Ag substituting for Cu (site 3 of 3) in AuCuSn2 [P3m1] (1 in 9) was studied in MACE-MPA-0 (machine-learned potential), where its ΔE_sub equals 0.20 eV.
A Cd substitutional on Al (site 7 of 7) in Al4W [P1] (substituted fraction x = 1/24) was studied in GGA-PBE, where its ΔE_sub equals 1.16 eV.
Al substituting for In in chalcopyrite CuInSe2 [I-42d] (1 in 8) was studied in GGA-PBEsol, where its ΔE_sub equals -0.68 eV.
A Ge substitutional on Sb (site 6 of 6) in AlGa3In2Sb6 [P3m1] (substituted fraction x = 1/18) was studied in r²SCAN, where its ΔE_sub equals 0.79 eV.
Within GGA-PBEsol, a Ga substitutional on C in CO2 [P3_121] (substituted fraction x = 1/9) is found to have a ΔE_sub of -0.89 eV.
Within PET-OMat-S (machine-learned potential), a Cd substitutional on Ga (site 3 of 5) in Ga5In3N8 [P3m1] (substituted fraction x = 1/15) is found to have a ΔE_sub of 2.71 eV.
Within PET-OMat-S+D3(BJ) (machine-learned potential), Sb substituting for Sn (site 3 of 3) in Sn3S2Se4 [P3m1] (1 in 12) is found to have a ΔE_sub of 0.68 eV.
Within r²SCAN, a Ni substitutional on Cu in theta-Ga2Cu (substituted fraction x = 1/8) (remark: doubtful: it includes the strain energy of another functional's geometry) is found to have a ΔE_sub of -0.76 eV.
A P substitutional on C (site 2 of 6) in SnSi5C6 [P3m1] (substituted fraction x = 1/24) was studied in GGA-PBEsol, where its ΔE_sub equals 1.74 eV.
Within LAK, a Cd substitutional on In (next to 4 P) in Ga2In2P3As [R3m] (substituted fraction x = 1/8) (remark: doubtful: it includes the strain energy of another functional's geometry) is found to have a ΔE_sub of 1.24 eV.
Within PET-OMAD-S (machine-learned potential), a Bi substitutional on Ti in TaTiCN [R3m] (substituted fraction x = 1/13) is found to have a ΔE_sub of 8.44 eV.
Within vdW-DF-C09, a Ta substitutional on W in MoWO6 [P4mm] (substituted fraction x = 1/4) (remark: doubtful: it includes the strain energy of another functional's geometry) is found to have a ΔE_sub of -0.75 eV.